Simulation summary

- cubic CoSi<sub>2</sub> (Fm-3m, no. 225), decohesion between adjacent (210) planes, fluorite-type structure, cut between atomic planes 0.59 Å apart, with Co outermost on one side and Si on the other: r2SCAN+rVV10 on r2SCAN geometries (remark: not checked against measurements; r2SCAN probably overstates the clean faces' magnetism) relaxed work of separation (both faces together, in the 1×1 cell) 4.79 J/m², rigid work of separation (both faces together, unrelaxed) 5.21 J/m², peak traction (in rigid separation, estimated at r2SCAN's peak opening) 31.9 GPa
- hexagonal Ru (P6<sub>3</sub>/mmc, no. 194), (0001) cleavage with Zr replacing Ru atoms at the fracture plane, 3.95 Zr per nm² or 1 per 4 primitive cells of the plane, neutral cell, cut between atomic planes 2.13 Å apart: r2SCAN+rVV10 on r2SCAN geometries (remark: not checked against measurements) relaxed work of separation (both faces together) 5.88 J/m²
- tetragonal Al<sub>3</sub>Zr (I4/mmm, no. 139), decohesion between adjacent (110) planes, D023 structure, a cut that shares one atomic plane's atoms between the two sides, with Al outermost on both sides: PBEsol on rescaled r2SCAN geometries (remark: not checked against measurements; may be of another magnetic state) relaxed work of separation (both faces together, in the 1×1 cell) 3.44 J/m²
- tetragonal GeO<sub>2</sub> (P4<sub>2</sub>/mnm, no. 136), decohesion between adjacent (100) planes, rutile-type structure, cut between atomic planes 0.50 Å apart, with O outermost on both sides: PBEsol on rescaled r2SCAN geometries (remark: not checked against measurements) relaxed work of separation (both faces together, in the 1×1 cell) 2.08 J/m², rigid work of separation (both faces together, unrelaxed) 3.23 J/m², peak traction (in rigid separation, estimated at r2SCAN's peak opening) 27.8 GPa
- cubic Ir (Fm-3m, no. 225), (111) cleavage with Se replacing Ir atoms at the fracture plane, 3.91 Se per nm² or 1 per 4 primitive cells of the plane, neutral cell, cut between atomic planes 2.22 Å apart: r2SCAN+rVV10 on r2SCAN geometries (remark: not checked against measurements) relaxed work of separation (both faces together) 4.06 J/m²
- cubic Mo (Im-3m, no. 229), (100) cleavage with Cu replacing Mo atoms at the fracture plane, 2.52 Cu per nm² or 1 per 4 primitive cells of the plane, neutral cell, cut between atomic planes 1.58 Å apart: PBEsol on rescaled r2SCAN geometries (remark: not checked against measurements; may be of another magnetic state) relaxed work of separation (both faces together) 6.28 J/m²
- hexagonal MoTe<sub>2</sub> (P6<sub>3</sub>/mmc, no. 194), decohesion between adjacent (0001) planes, 2H polytype, cut between atomic planes 3.52 Å apart, with Te outermost on both sides: r2SCAN+rVV10 (remark: not checked against measurements) relaxed work of separation (both faces together, in the 1×1 cell) 0.375 J/m², rigid work of separation (both faces together, unrelaxed) 0.375 J/m², peak traction (in rigid separation) 1.60 GPa, opening at the peak traction 0.74 Å
- hexagonal Si<sub>2</sub>V (P6<sub>2</sub>22, no. 180), decohesion between adjacent (0001) planes, C40 structure, cut between atomic planes 2.11 Å apart, with V and Si outermost on both sides: RPBE on rescaled r2SCAN geometries (remark: not checked against measurements; may be of another magnetic state) relaxed work of separation (both faces together, in the 1×1 cell) 3.87 J/m², rigid work of separation (both faces together, unrelaxed) 3.99 J/m², peak traction (in rigid separation, estimated at r2SCAN's peak opening) 35.2 GPa
- cubic FLi (Fm-3m, no. 225), decohesion between adjacent (211) planes, with a stepped cut in a cell of 5.64 × 6.91 Å: r2SCAN meta-GGA (remark: not checked against measurements; the clean faces are a reconstruction, which may need heat to form) relaxed work of separation (both faces together, for the lowest structure found in r2SCAN) 1.711 J/m²
- cubic AlCo (Pm-3m, no. 221), decohesion between adjacent (111) planes, with a stepped cut in a cell of 3.99 × 6.91 Å: r2SCAN meta-GGA (remark: not checked against measurements) relaxed work of separation (both faces together, for the lowest structure found in r2SCAN) 5.93 J/m²
- Rh (Fm-3m), cleavage through a sheet of Os on Rh sites in the (111) plane, 4.0 Os per nm² or 1 per 4 primitive cells of the plane, neutral cell, cut between atomic planes 2.19 Å apart: RPBE on rescaled r2SCAN geometries (remark: not checked against measurements; may be of another magnetic state) relaxed work of separation (both faces together) 3.90 J/m²
- cubic CdTe (F-43m, no. 216), decohesion between adjacent (100) planes, cut between atomic planes 1.64 Å apart, with Te outermost on one side and Cd on the other: HSE06 on r2SCAN geometries (remark: not checked against measurements; the clean faces are a reconstruction, which may need heat to form; may depend on the slab's thickness) relaxed work of separation (both faces together, in the 1×1 cell) 2.11 J/m²